Calculated properties

FeNi4 in I4/m, #87 by HISS (remark: doubtful: it relaxed to a cell whose proportions differ from the given one's by over 8%) => calculated energy band gap 0.00 eV
Mg4Al in Immm by DFT (r2SCAN) => calculated energy band gap 0.00 eV
PtPdCu6 in P4/mmm, #123, on the lattice of PtNiCu6 by hybrid DFT (HSE06) => calculated energy band gap 0.00 eV
VB in Pnma, #62 by optB88-vdW => calculated energy band gap 0.00 eV [experimental value: VB (Cmcm): band gap = 0 eV (metallic, no gap)]